1. orthorhombic TiOsGe (space group No. 46): r2SCAN crystal density 11.49 g/cm³, decomposition energy (negative if stable) -39 meV/atom, cohesive energy (E_coh) 6.14 eV per atom, D(EF) 0.27 per eV per atom
2. rhombohedral TiW2Re2C4 (space group No. 166), no spin: r2SCAN crystal density 14.27 g/cm³, cohesive energy (E_coh) 7.56 eV per atom, D(EF) 0.413 per eV per atom
3. hexagonal CsK2Au3Bi2 (space group No. 194): r²SCAN+rVV10 crystal density 7.58 g/cm³, decomposition energy (negative if stable) 61 meV/atom, cohesive energy (E_coh) 2.77 eV per atom
4. orthorhombic TbCoGe2 (space group No. 63): PBE crystal density 8.40 g/cm³, D(EF) 0.47 per eV per atom
5. Lu3CN (space group P3m1): HSE06 crystal density 10.24 g/cm³, decomposition energy (negative if stable) 41 meV/atom
6. Sc5Cl4F11 (space group P4/mmm): r2SCAN crystal density 2.47 g/cm³, decomposition energy (negative if stable) 22 meV/atom, cohesive energy (E_coh) 5.50 eV per atom
7. orthorhombic SrLuO(BO3) (space group No. 62): r2SCAN crystal density 6.03 g/cm³, decomposition energy (negative if stable) 10 meV/atom, cohesive energy (E_coh) 6.71 eV per atom
8. NaNdSe2 (space group Fd-3m): PBE crystal density 4.85 g/cm³
9. trigonal Li2CaYbBi2 (space group No. 164): r2SCAN crystal density 6.95 g/cm³, decomposition energy (negative if stable) 27 meV/atom, cohesive energy (E_coh) 2.87 eV per atom, D(EF) 0.12 per eV per atom
10. Ti5Se8 (space group P-3m1): PBEsol crystal density 5.59 g/cm³, D(EF) 0.67 per eV per atom
11. trigonal CaIr2As2 (space group No. 154): r2SCAN crystal density 9.58 g/cm³, cohesive energy (E_coh) 5.09 eV per atom
12. cubic Cr3AlC (space group No. 221): r2SCAN crystal density 5.28 g/cm³, cohesive energy (E_coh) 4.36 eV per atom, D(EF) 0.39 per eV per atom